First-principles data

| Crystal | Theory | Remark | Result |
|---|---|---|---|
| single Ag adatom at a densely packed step edge of V(110) | transition-state theory on r²SCAN+rVV10 with PBEsol's prefactor | this method missed its lab check on barriers; the program warned about an electronic state; the prefactor is assumed, and may be tenfold off | exchange rate per path for step descent at 25 °C 28000 s⁻¹; exchange rate per path for step descent at 100 °C 950000 s⁻¹; exchange rate per path for step descent at 250 °C 5.3e+07 s⁻¹; exchange rate per path for step descent at 400 °C 5e+08 s⁻¹ |
| single Cu adatom at an A step (with a square microfacet) of Au(111) | transition-state theory on r²SCAN+rVV10 | this method missed its lab check on barriers; the prefactor is assumed, and may be tenfold off; only a scale, as the barrier is under 3 kT | exchange rate per path for step descent at 250 °C 1.2e+11 s⁻¹; exchange rate per path for step descent at 400 °C 2.3e+11 s⁻¹ |
| single silver adatom at the B-type step edge, with its triangular microfacet, on titanium (0001) | transition-state theory on PBEsol | the same calculation in r2SCAN+rVV10 missed its lab check on barriers; the prefactor is assumed, and may be tenfold off | exchange rate per path for step descent at 25 °C 5.3e+06 s⁻¹; exchange rate per path for step descent at 100 °C 6.6e+07 s⁻¹; exchange rate per path for step descent at 250 °C 1.2e+09 s⁻¹; exchange rate per path for step descent at 400 °C 5.7e+09 s⁻¹ |
| single titanium adatom at the B-type step edge, with its triangular microfacet, on platinum (111) | transition-state theory on r²SCAN+rVV10 with PBEsol's prefactor | this method missed its lab check on barriers; the adatom is metastable, as it's lower once it enters or rearranges the surface; the slab's magnetism may be an artefact; the prefactor is assumed, and may be tenfold off; only a scale, as the barrier is under 3 kT | exchange rate per path for step descent at 25 °C 4.5e+11 s⁻¹; exchange rate per path for step descent at 100 °C 6.9e+11 s⁻¹; exchange rate per path for step descent at 250 °C 1.1e+12 s⁻¹; exchange rate per path for step descent at 400 °C 1.5e+12 s⁻¹ |
| single Co adatom at a close-packed step of fcc Co(100) | transition-state theory on RPBE | the same calculation in r2SCAN+rVV10 missed its lab check on barriers; the prefactor is assumed, and may be tenfold off | exchange rate per path for step descent at 25 °C 0.27 s⁻¹; exchange rate per path for step descent at 100 °C 120 s⁻¹; exchange rate per path for step descent at 250 °C 120000 s⁻¹; exchange rate per path for step descent at 400 °C 5.4e+06 s⁻¹ |
| single Ti adatom at a densely packed step edge of Ta(110) | transition-state theory on RPBE with PBEsol's prefactor | the same calculation in r2SCAN+rVV10 missed its lab check on barriers; functionals disagree on its spin; the prefactor is assumed, and may be tenfold off | exchange rate per path for step descent at 25 °C 370 s⁻¹; exchange rate per path for step descent at 100 °C 34000 s⁻¹; exchange rate per path for step descent at 250 °C 6.1e+06 s⁻¹; exchange rate per path for step descent at 400 °C 1.1e+08 s⁻¹ |
| single Al adatom at an A step (with a square microfacet) of Pd(111) | transition-state theory on PBEsol | the same calculation in r2SCAN+rVV10 missed its lab check on barriers; the adatom is metastable, as it's lower once it enters or rearranges the surface; the prefactor is assumed, and may be tenfold off; only a scale, as the barrier is under 3 kT | exchange rate per path for step descent at 250 °C 2.5e+11 s⁻¹; exchange rate per path for step descent at 400 °C 4.7e+11 s⁻¹ |
| isolated Ru adatom at the A-type step (square microfacet) of Ru(0001), with every third edge site occupied by Ni | transition-state theory on RPBE with PBEsol's prefactor | the same calculation in r2SCAN+rVV10 missed its lab check on barriers; functionals disagree on its spin; the added element's arrangement is assumed; the prefactor is assumed, and may be tenfold off | exchange rate per path for step descent at 25 °C 1400 s⁻¹; exchange rate per path for step descent at 100 °C 110000 s⁻¹; exchange rate per path for step descent at 250 °C 1.6e+07 s⁻¹; exchange rate per path for step descent at 400 °C 2.5e+08 s⁻¹ |